| Formula | Symmetry | Theory | Result |
|---|---|---|---|
| InAl₂BSb₄ | R3m, no. 160 | GGA-PBEsol | elastic stiffness constant C33 118.8 GPa; elastic stiffness constant C44 25.28 GPa; Poisson's ratio (Hill) 0.290; empirically predicted hardness HV 4.087 GPa; isotropic aggregate VP 4.273 km s⁻¹; polycrystalline shear wave velocity 2.324 km s⁻¹ |
| Na₂HgSiSe₄ | I4̄2m, no. 121 | HISS | elastic stiffness constant C33 57.09 GPa; elastic stiffness constant C44 1.80 GPa; maximum phonon frequency at Γ (simulation cell) 454.4 cm^-1; Poisson's ratio (Hill) 0.408 |
| Rb₃YCl₆ | R3̄, no. 148 | GGA-PBEsol | elastic stiffness constant C33 16.68 GPa; elastic stiffness constant C44 5.24 GPa; Poisson's ratio (Hill) 0.340; isotropic aggregate VP 2.823 km s⁻¹; polycrystalline shear wave velocity 1.391 km s⁻¹; elastic-constant Debye temperature TD 142.7 K |
| Al₆PAs₂Sb₃ | P3m1, no. 156 | GGA-PBEsol | elastic stiffness constant C33 130.6 GPa; elastic stiffness constant C44 25.84 GPa; Poisson's ratio (Hill) 0.279; empirically predicted hardness HV 4.891 GPa; isotropic aggregate VP 5.249 km s⁻¹; polycrystalline shear wave velocity 2.907 km s⁻¹ |
| MoZnAl₂ | I4/mmm, no. 139 | GGA-PBEsol | elastic stiffness constant C33 326.2 GPa; elastic stiffness constant C44 107.2 GPa; ħω_p (directional average) 2.161 eV; basal-plane Drude plasma energy ħω_p 2.130 eV; direction-averaged ρλ 57.36 10⁻¹⁶ Ω m²; in-plane ρλ product 58.98 10⁻¹⁶ Ω m² |
| Ba₃Sc₂O₇ | I4/mmm, no. 139 | GGA-PBEsol | elastic stiffness constant C33 187.3 GPa; elastic stiffness constant C44 40.55 GPa; Poisson's ratio (Hill) 0.295; isotropic aggregate VP 5.649 km s⁻¹; polycrystalline shear wave velocity 3.046 km s⁻¹; elastic-constant Debye temperature TD 407.6 K |
| RhIrCu4 | P4/mmm | GGA-PBEsol | elastic stiffness constant C33 217.2 GPa; elastic stiffness constant C44 122.9 GPa; ħω_p (directional average) 5.895 eV; basal-plane Drude plasma energy ħω_p 6.759 eV; free-carrier plasma energy in the c direction 3.590 eV; direction-averaged ρλ 7.175 10⁻¹⁶ Ω m² |
| Pt4Pd6LiAg | I4/mmm | GGA-PBEsol | elastic stiffness constant C33 227.0 GPa; elastic stiffness constant C44 82.81 GPa; Poisson's ratio (Hill) 0.351; isotropic aggregate VP 4.325 km s⁻¹; polycrystalline shear wave velocity 2.075 km s⁻¹; elastic-constant Debye temperature TD 283.6 K |
| Li3PO4 | I-42m | GGA-PBEsol | elastic stiffness constant C33 107.3 GPa; elastic stiffness constant C44 63.03 GPa; Poisson's ratio (Hill) 0.256; isotropic aggregate VP 7.335 km s⁻¹; polycrystalline shear wave velocity 4.202 km s⁻¹; elastic-constant Debye temperature TD 653.4 K |
| Sc₂CSb | P6₃/mmc, no. 194 | GGA-PBEsol | elastic stiffness constant C33 197.0 GPa; elastic stiffness constant C44 60.27 GPa; Poisson's ratio (Hill) 0.241; isotropic aggregate VP 6.050 km s⁻¹; polycrystalline shear wave velocity 3.532 km s⁻¹; elastic-constant Debye temperature TD 449.4 K |
| AgSc2In | P4/mmm | GGA-PBEsol | elastic stiffness constant C33 96.89 GPa; elastic stiffness constant C44 59.01 GPa; Poisson's ratio (Hill) 0.331; isotropic aggregate VP 4.458 km s⁻¹; polycrystalline shear wave velocity 2.240 km s⁻¹; elastic-constant Debye temperature TD 272.6 K |
| HfZr3Pd2 | P4mm | GGA-PBEsol | elastic stiffness constant C33 162.0 GPa; elastic stiffness constant C44 69.83 GPa; ħω_p (directional average) 4.445 eV; basal-plane Drude plasma energy ħω_p 4.638 eV; free-carrier plasma energy in the c direction 4.032 eV; direction-averaged ρλ 12.84 10⁻¹⁶ Ω m² |